DFT results

Within RPBE//r2SCAN+rVV10, the reaction H(g) → H(surface) on H-covered Rh(100) at a coverage of 13.9 H atoms/nm², starting from the clean surface (in-plane supercell area: 1.15 nm2) (remark: r2SCAN+rVV10 missed its lab check; r2SCAN+rVV10's magnetism here may be an artefact) is found to have a mean ΔE$_{rxn}$ from zero up to this coverage of -2.61 eV. Within HSE06//r2SCAN+rVV10, the reaction NH2(surface) + HCl(g) → Cl(surface) + NH3(g) on β-Si3N4(10-10) with 4.5 NH2 and 4.5 NH per nm², after replacing 3.0 NH2 per nm² by Cl (1.32 nm² cell) (remark: not checked against measurements) is found to have a mean ΔE$_{rxn}$ from zero up to this coverage of -0.23 eV and a ΔE$_r$ averaged over the coverage interval starting at 1.5 nm⁻² and ending at this coverage of -0.15 eV. The reaction HCl(g) → HCl(surface, split or whole) on Ge(100)-(2×1), with one H on each dimer atom, after adsorbing 1.6 HCl per nm² (1.28 nm² cell) was studied in RPBE//r2SCAN+rVV10 (remark: r2SCAN+rVV10 missed its lab check on metals; a rebuilt layer, which a real surface needn't reach), where its mean ΔE$_{rxn}$ from zero up to this coverage equals -0.26 eV and its ΔE$_r$ averaged over the coverage interval starting at 0.8 nm⁻² and ending at this coverage equals -0.30 eV. The reaction 1/2 H2(g) → H(surface) on monolayer-H-terminated 4H-SiC(000-1), one H per surface C atom, after adsorbing 2.0 H per nm² (in-plane supercell area: 0.98 nm2) was studied in RPA@PBEsol//r2SCAN+rVV10 (remark: r2SCAN+rVV10 missed its lab check on metals; a rebuilt layer, which a real surface needn't reach; on the hexagonally stacked one of this polytype's two terraces), where its mean ΔE$_{rxn}$ from zero up to this coverage equals 0.39 eV.